Q: What does rev-vdW-DF2 give for Zn in place of one Al atom 4.7 Å below the Al-terminated θ-CuAl2(001) surface (remark: this method missed its lab check on pure metals)?
A: The reaction energy ΔE for host + Zn(s) → Zn-substituted host + Al(s) is 0.25 eV.

Task: estimate the BEEF-vdW on rescaled rev-vdW-DF2 geometries result for Zn in place of one Si atom in the top plane of the Mo/Si-terminated tetragonal MoSi2(110) surface (remark: the same calculation in rev-vdW-DF2 missed its lab check on pure metals).
Answer: reaction energy ΔE for host + Zn(s) → Zn-substituted host + Si(s) 0.20 eV and seg. energy (ref. like site at depth 4.5 Å, negative favors this site) -1.07 eV

Task: estimate the RPBE on rescaled rev-vdW-DF2 geometries result for Ni substituting for one Al atom in the top layer of Al/Ir-terminated IrAl(110) (remark: the same calculation in rev-vdW-DF2 missed its lab check on pure metals).
Answer: substitutional formation energy referenced to ferromagnetic solid Ni and to solid Al 2.28 eV and seg. energy (ref. like site at depth 4.4 Å, negative favors this site) 0.01 eV

Q: What does r²SCAN+rVV10 on rescaled rev-vdW-DF2 geometries give for a single Ge-for-Si substitution in the terminating Ni/Si plane of NiSi(111) (axes chosen so that b < a < c) (remark: the same calculation in rev-vdW-DF2 missed its lab check on pure metals)?
A: The reaction energy ΔE for host + Ge(s) → Ge-substituted host + Si(s) is -0.09 eV and the seg. energy (ref. like site at depth 4.9 Å, negative favors this site) is -0.56 eV.

Task: estimate the r²SCAN+rVV10 on rescaled rev-vdW-DF2 geometries result for Sb in place of one Ti atom 2.2 Å below the Ti(0001) surface (remark: the same calculation in rev-vdW-DF2 missed its lab check on pure metals; magnetic, but relaxed without spin).
Answer: formation energy of substitutional Sb at the Ti site relative to SbH₃(g) − 3/2 H₂(g) and Ti(s) -2.52 eV

Task: estimate the RPBE on rescaled rev-vdW-DF2 geometries result for Sb in place of one Si atom in the top plane of the Si-terminated ZrSi2(021) surface (axes c < a < b) (remark: the same calculation in rev-vdW-DF2 missed its lab check on pure metals).
Answer: formation energy of substitutional Sb at the Si site relative to SbH₃(g) − 3/2 H₂(g) and Si(s) -1.77 eV and seg. energy (ref. like site at depth 5.6 Å, negative favors this site) -2.09 eV

Task: estimate the BEEF-vdW on rescaled rev-vdW-DF2 geometries result for the O_Ru defect 0.3 Å below the Ru(10-11) surface (O displaced from the lattice site after relaxation) (remark: the same calculation in rev-vdW-DF2 missed its lab check on pure metals; metastable, as the impurity lies lower away from the site).
Answer: O-for-Ru substitutional energy with μ(O) = E(H₂O, gas) − E(H₂, gas) and μ(Ru) = E(solid Ru) per atom 0.84 eV and seg. energy (ref. like site at depth 4.4 Å, negative favors this site) -3.02 eV

Q: What does PBEsol on r²SCAN geometries give for Mo on Ni's site in amorphous Ni55W45 (mean over sites) (remark: not checked against measurements; a learned potential made the glass)?
A: The E_sub with μ_Mo and μ_Ni set to the bulk elements is 0.61 eV.